Within r²SCAN + T-matrix and Boltzmann transport, Sn on the Ge site (Sn(Ge)) in zinc-blende Ge0.5Si0.5 (ordered structure, neutral charge state, defect concentration 1×10²⁰ cm⁻³) (remark: this method missed its lab check; the real, disordered material conducts heat much less well) is found to have a lattice contribution to the thermal conductivity at 200 K of 102 W m-1 K-1, a lattice contribution to the thermal conductivity at 400 K of 56.5 W m-1 K-1 and a lattice contribution to the thermal conductivity at 600 K of 40.6 W m-1 K-1.